First-principles data

According to DFT (r2SCAN), an O atom (bonded to 2 In and 1 Ga at 1.81 to 2.13 Å) in amorphous In-Ga-Zn oxide (In:Ga:Zn = 3:2:1) (defect-free, quenched sample 3) (remark: such values missed their lab check; a learned potential made the glass) has a ¹⁷O C_Q of 4.93 MHz and an EFG tensor asymmetry of 0.69.

According to DFT (r2SCAN), an O atom (bonded to 2 In and 1 Ga; to 3 In and 1 Ga without the defect; 2.69 Å from the defect) at an O vacancy (charge 0; the missing O was bonded to 2 In and 1 Ga; nearest metals In at 1.6 Å, Ga at 1.7 Å, In at 2.4 Å, Zn at 3.3 Å and In at 3.6 Å) in amorphous In-Ga-Zn-O (In:Ga:Zn = 5:1:6) (remark: such values missed their lab check; a learned potential made the glass; it may ionize in a larger cell) has a ¹⁷O C_Q of -5.06 MHz and an EFG tensor asymmetry of 0.54.

According to LAK on r2SCAN geometries, an O atom (neighbours Zn at 1.87 Å (which has 3 O), Zn at 2.06 Å (4 O), In at 2.23 Å (5 O), In at 2.30 Å (5 O); 3.11 Å from the defect) at an O vacancy (charge +2; the missing O was bonded to 2 In and 2 Zn; nearest metals Zn at 2.3 Å, In at 2.3 Å, In at 2.4 Å, Zn at 2.9 Å and Zn at 3.2 Å) in amorphous In-Ga-Zn-O (In:Ga:Zn = 1:1:2) (remark: such values missed their lab check; a learned potential made the glass; includes a lasting rearrangement of the glass) has a ¹⁷O C_Q of -2.39 MHz and an EFG tensor asymmetry of 0.47.

According to DFT (r2SCAN), an O atom (bonded to 3 In and 1 Ga; 3.63 Å from the defect) at an O vacancy holding two H (charge 0; as two H on metals; the missing O was bonded to 1 In and 2 Ga; nearest metals Ga at 1.9 Å, Ga at 2.0 Å, In at 2.5 Å, In at 3.1 Å and In at 3.3 Å) in amorphous In-Ga oxide (In:Ga = 2:1) (remark: such values missed their lab check; a learned potential made the glass) has a ¹⁷O C_Q of 1.99 MHz and an EFG tensor asymmetry of 0.87.

At the LAK on r2SCAN geometries level, an O atom (bonded to 3 In and 1 Ga; 2.84 Å from the defect) at an O vacancy holding one H (charge -1; as H on metal; the missing O was bonded to 3 In; nearest metals In at 1.4 Å, In at 2.2 Å, In at 2.6 Å, In at 3.6 Å and Ga at 3.8 Å) in amorphous In-Ga-Zn-O (In:Ga:Zn = 4:1:1) (remark: such values missed their lab check; a learned potential made the glass; metals trap two of the electrons, and in HSE06 such forms are almost never as stable as charge +1; includes a lasting rearrangement of the glass) shows a ¹⁷O C_Q of 2.12 MHz.

According to HSE06 on r2SCAN geometries, an O atom (bonded to 2 In and 2 Ga; 3.25 Å from the defect) at interstitial H (charge -1; as a hydroxyl; nearest metals In at 2.5 Å, In at 2.5 Å, In at 2.5 Å, Ga at 2.9 Å and Ga at 3.1 Å) in non-crystalline In-Ga oxide of metal composition In:Ga = 1:2 (remark: such values missed their lab check; a learned potential made the glass; metals trap two of the electrons, and in HSE06 such forms are almost never as stable as charge +1; includes a lasting rearrangement of the glass) has a ¹⁷O C_Q of 2.90 MHz.

At the DFT (r2SCAN) level, an O atom (bonded to 1 In and 3 Zn at 1.94 to 2.10 Å) (the higher in coupling of 2 such) in amorphous In-Zn oxide (In:Zn = 1:2) (defect-free, quenched sample 4) (remark: such values missed their lab check; a learned potential made the glass) shows a ¹⁷O C_Q of -1.40 MHz and an EFG tensor asymmetry of 0.41.

At the DFT (r2SCAN) level, an O atom (bonded to 3 In and 1 Ga; 3.48 Å from the defect) at interstitial H (charge -1; as a hydroxyl; nearest metals In at 2.5 Å, In at 2.5 Å, In at 2.6 Å, In at 2.8 Å and Ga at 3.0 Å) in non-crystalline In-Ga oxide of metal composition In:Ga = 1:1 (remark: such values missed their lab check; a learned potential made the glass; metals trap two of the electrons, and in HSE06 such forms are almost never as stable as charge +1; includes a lasting rearrangement of the glass) shows a ¹⁷O C_Q of 1.83 MHz and an EFG tensor asymmetry of 0.67.

According to DFT (r2SCAN), an O atom (bonded to 2 Ga and 1 Zn; 2.91 Å from the defect) at interstitial H (charge -1; as H on metal; nearest metals Ga at 1.6 Å, Zn at 2.2 Å, Zn at 2.6 Å, Ga at 3.1 Å and Ga at 3.2 Å) in amorphous In-Ga-Zn oxide (In:Ga:Zn = 1:2:1) (remark: such values missed their lab check; a learned potential made the glass; usually not the lowest form at this charge; includes a lasting rearrangement of the glass) has a ¹⁷O C_Q of 5.03 MHz and an EFG tensor asymmetry of 0.53.

At the HSE06 on r2SCAN geometries level, an O atom (bonded to 4 In at 2.04 to 2.30 Å) in non-crystalline In-Zn oxide of metal composition In:Zn = 5:1 (non-defective cell, melt-quench realization 6) (remark: such values missed their lab check; a learned potential made the glass) shows a ¹⁷O C_Q of 2.81 MHz.

According to DFT (r2SCAN), an O atom (bonded to 2 In and 2 Zn; 2.51 Å from the defect) at an O vacancy holding one H (charge +1; as H on metal; the missing O was bonded to 2 Ga and 1 Zn; nearest metals Ga at 1.7 Å, Ga at 1.7 Å, Zn at 2.6 Å, Ga at 3.5 Å and Zn at 3.5 Å) in amorphous In-Ga-Zn-O (In:Ga:Zn = 2:3:1) (remark: such values missed their lab check; a learned potential made the glass; includes a lasting rearrangement of the glass) has a ¹⁷O C_Q of 2.38 MHz and an EFG tensor asymmetry of 0.82.

At the HSE06 on r2SCAN geometries level, an O atom (neighbours Ga at 1.83 Å (which has 4 O), Zn at 1.90 Å (4 O), In at 2.15 Å (5 O); 3.08 Å from the defect) at interstitial H (charge -1; as H on metal; nearest metals Zn at 1.6 Å, Zn at 1.8 Å, Zn at 3.0 Å, Zn at 3.6 Å and Ga at 3.7 Å) in amorphous In-Ga-Zn oxide (In:Ga:Zn = 3:1:2) (remark: such values missed their lab check; a learned potential made the glass; usually not the lowest form at this charge; includes a lasting rearrangement of the glass) shows a ¹⁷O C_Q of 5.46 MHz and an EFG tensor asymmetry of 0.53.

According to HSE06 on r2SCAN geometries, an O atom (bonded to 3 In at 2.10 to 2.16 Å) in amorphous In-Zn oxide (In:Zn = 1:1) (defect-free, quenched sample 6) (remark: such values missed their lab check; a learned potential made the glass) has a ¹⁷O C_Q of 2.45 MHz.

At the LAK on r2SCAN geometries level, an O atom (bonded to 3 Ga; 2.69 Å from the defect) at an O vacancy holding one H (charge -1; as H on metal; the missing O was bonded to 1 In and 2 Ga; nearest metals In at 1.7 Å, Ga at 1.9 Å, Ga at 1.9 Å, Ga at 3.2 Å and Ga at 3.6 Å) in amorphous In-Ga-Zn-O (In:Ga:Zn = 1:4:1) (remark: such values missed their lab check; a learned potential made the glass; metals trap two of the electrons, and in HSE06 such forms are almost never as stable as charge +1) shows a ¹⁷O C_Q of 5.42 MHz.

According to HSE06 on r2SCAN geometries, an O atom (bonded to 2 Ga and 2 Zn; 3.49 Å from the defect) at interstitial H (charge -1; as a hydroxyl; nearest metals Zn at 2.5 Å, Zn at 2.6 Å, Zn at 2.6 Å, Ga at 2.7 Å and In at 2.7 Å) in amorphous In-Ga-Zn-O (In:Ga:Zn = 2:1:3) (remark: such values missed their lab check; a learned potential made the glass; it may ionize in a larger cell; metals trap two of the electrons, and in HSE06 such forms are almost never as stable as charge +1) has a ¹⁷O C_Q of -1.29 MHz.

According to LAK on r2SCAN geometries, an O atom (bonded to 3 Ga; 2.30 Å from the defect) at interstitial H (charge -1; as H on metal; nearest metals Ga at 1.6 Å, Ga at 2.0 Å, Ga at 2.7 Å, Ga at 2.9 Å and Ga at 2.9 Å) in amorphous Ga2O3 (remark: such values missed their lab check; a learned potential made the glass; usually not the lowest form at this charge) has a ¹⁷O C_Q of 5.45 MHz.

At the DFT (r2SCAN) level, an O atom (bonded to 2 Ga and 1 Zn; 3.91 Å from the defect) at interstitial H (charge +1; as a hydroxyl; nearest metals Zn at 2.3 Å, Ga at 2.4 Å, Zn at 2.8 Å, Ga at 3.0 Å and Ga at 3.1 Å) in non-crystalline Ga-Zn oxide of metal composition Ga:Zn = 2:1 (remark: such values missed their lab check; a learned potential made the glass) shows a ¹⁷O C_Q of 5.23 MHz and an EFG tensor asymmetry of 0.08.

At the LAK on r2SCAN geometries level, an O atom (bonded to 1 In, 1 Ga and 1 Zn; 3.12 Å from the defect) at an O vacancy with one H 3.7 Å away (charge -1; as H on metal; the missing O was bonded to 1 In and 2 Zn; the metals nearest to the vacant site are In at 1.7 Å, Zn at 1.8 Å, Zn at 1.9 Å, Zn at 2.5 Å and Zn at 3.2 Å) in InGaZnO4 (amorphous, low density, 5.24 g/cm³) (remark: such values missed their lab check; a learned potential made the glass; metals trap two of the electrons, and in HSE06 such forms are almost never as stable as charge +1) shows a ¹⁷O C_Q of 4.37 MHz.

At the DFT (r2SCAN) level, an O atom (neighbours Ga at 1.82 Å (which has 4 O), Ga at 1.89 Å (5 O), Ga at 1.89 Å (4 O); 3.89 Å from the defect) at interstitial H (charge -1; as H on metal; nearest metals Ga at 1.6 Å, Ga at 2.3 Å, Ga at 2.4 Å, Ga at 2.9 Å and In at 3.2 Å) in amorphous In-Ga oxide (In:Ga = 1:5) (remark: such values missed their lab check; a learned potential made the glass; usually not the lowest form at this charge) shows a ¹⁷O C_Q of 5.75 MHz and an EFG tensor asymmetry of 0.39.

At the DFT (r2SCAN) level, an O atom (bonded to 3 In and 1 Zn; 2.86 Å from the defect) at an O vacancy holding one H (charge +1; as H on metal; the missing O was bonded to 3 In and 1 Zn; nearest metals In at 2.0 Å, Zn at 2.2 Å, In at 2.2 Å, In at 2.7 Å and Zn at 3.3 Å) in non-crystalline In-Zn oxide of metal composition In:Zn = 2:1 (remark: such values missed their lab check; a learned potential made the glass) shows a ¹⁷O C_Q of -2.43 MHz and an EFG tensor asymmetry of 0.47.

At the DFT (r2SCAN) level, an O atom (bonded to 4 Zn; 2.90 Å from the defect) at an O vacancy holding one H (charge +1; as H on metal; the missing O was bonded to 2 Ga and 2 Zn; nearest metals Ga at 1.8 Å, Ga at 2.1 Å, Zn at 2.4 Å, Zn at 2.4 Å and Zn at 3.5 Å) in non-crystalline Ga-Zn oxide of metal composition Ga:Zn = 1:1 (remark: such values missed their lab check; a learned potential made the glass) shows a ¹⁷O C_Q of 2.83 MHz and an EFG tensor asymmetry of 0.83.

At the DFT (r2SCAN) level, an O atom (bonded to 1 In and 2 Zn at 1.97 to 2.10 Å) in amorphous In-Zn oxide (In:Zn = 1:3) (defect-free, quenched sample 5) (remark: such values missed their lab check; a learned potential made the glass; the sign means little, as η is near 1) shows a ¹⁷O C_Q of -2.13 MHz and an EFG tensor asymmetry of 0.99.

According to HSE06 on r2SCAN geometries, an O atom (bonded to 3 In at 2.11 to 2.13 Å) in amorphous In2O3 (defect-free, quenched sample 6) (remark: such values missed their lab check; a learned potential made the glass) has a ¹⁷O C_Q of 4.74 MHz.

According to HSE06 on r2SCAN geometries, an O atom (bonded to 3 In at 2.06 to 2.14 Å) in non-crystalline In-Ga oxide of metal composition In:Ga = 3:1 (non-defective cell, melt-quench realization 8) (remark: such values missed their lab check; a learned potential made the glass) has a ¹⁷O C_Q of 5.01 MHz.